Computed values

compound; system; method; remark; Arrhenius activation energy of the reaction from the adsorbed state (250 °C) [eV]; log10 of the rate constant of the reaction from the adsorbed state in s⁻¹ (250 °C); log10 of the reverse rate constant in s⁻¹ (250 °C); log10 of the reaction probability per collision (250 °C)
non-crystalline SiO2 with 4.1 surface OH groups per square nanometer; "reaction [C4H12NSi]* + Ru(chd)(CO)3 → [C4H12NSi]Ru(chd)(CO)2* + CO (Ru(chd)(CO)3 = tricarbonyl(1,3-cyclohexadiene)ruthenium) at a full inhibitor layer of bis(dimethylamino)dimethylsilane (bound by SiMe2(NMe2)2 + H* → SiC4H12N* + C2H7N; 2.1 per nm²), 1.45 nm² supercell, gas pressure 10 Pa"; transition-state theory on HSE06-D3(BJ)//r2SCAN+rVV10; "not checked against measurements; an unconfirmed saddle; one patch of a glass that a learned potential made; the slab has a lower form; with estimated vibrations"; 2.06; -5.9; 7.2; -17.5